First-principles data

Formula, Space group, Case, Functional, Remark, Formation energy [eV per atom]
CsY2Br7, Cmmm, -, PBEsol, -, -2.04
Mg2ZnAl3Sb3Te3, Cm, -, r2SCAN, -, -0.55
Rb2PbCd2Se4, C2/m, -, r2SCAN, -, -0.98
Zn4SSePoTe, I-4, -, r2SCAN, -, -0.62
Ni5Ga2Sb, I4/mmm, -, LDA, doubtful: it includes the strain energy of another functional's geometry, -0.25
Hf3Ti3Si4, Amm2, -, PBEsol, -, -0.82
Mo5S3Se7, Cm, "freestanding sheet, 1L nanosheet", PET-OMAD-S+D3(BJ) (machine-learned potential), -, -0.66
Mo3CP, Cmcm, -, HSE06, -, -0.26
TiFe2Rh, F-43m, -, r2SCAN, doubtful: it includes the strain energy of another functional's geometry, -0.34
Hf3Co2PtGe3, Amm2, -, PBEsol, -, -0.78
Ag6Au2Al, Immm, -, r2SCAN, -, -0.08
Y2CF2, P-3m1, -, HSE06, -, -2.61
Ga5N3Se2S, Pmm2, -, optB88-vdW, doubtful: it includes the strain energy of another functional's geometry, -0.56
Zr2PtNi2, P4/mbm, -, LDA, doubtful: it includes the strain energy of another functional's geometry, -0.74
NaAuSe2, P21/c, -, r2SCAN+SOC, doubtful: it includes the strain energy of another functional's geometry, -0.62
Yb2Pd5Pt, I4/mmm, -, PBEsol, -, -0.66
PtSnSe, Pca21, -, rMS-RPBEl, doubtful: it includes the strain energy of another functional's geometry, -0.53
CaMn4Ge6, I-42m, -, MACE-MPA-0 (machine-learned potential), -, -0.21
Zr3Ti5N8, R-3m, -, PBEsol, -, -1.88
Y3AgCu2, P4/mmm, -, N12, doubtful: it includes the strain energy of another functional's geometry, -0.19
ZrPtSe2Te2, Cm, "sheet, 1 layer", PET-OMat-S (machine-learned potential), doubtful: it includes the strain energy of another functional's geometry, -0.73
Pd2In3Pb, Fmm2, -, MACE-MPA-0 (machine-learned potential), -, -0.34
YMoN3, Cmcm, -, optPBE-vdW, -, -1.09
Zr5ScSn2, I4/mmm, -, PBEsol, -, -0.44